Crystal, System, Method, Remark, Result
an isolated pair of neutral H and C atoms, "lowest electronic state found, spin-unrestricted", scalar-relativistic MP2, unlike r2SCAN's, net number of unpaired electrons at 0.6 Å 1; net number of unpaired electrons at 0.7 Å 1; net number of unpaired electrons at 0.8 Å 1
free pair of neutral hydrogen and hafnium atoms, lowest-energy spin-unrestricted solution found, scalar-relativistic Hartree-Fock, unlike r2SCAN's, net number of unpaired electrons at 0.07 Å 5; net number of unpaired electrons at 0.25 Å 5; net number of unpaired electrons at 0.3 Å 5; net number of unpaired electrons at 0.35 Å 5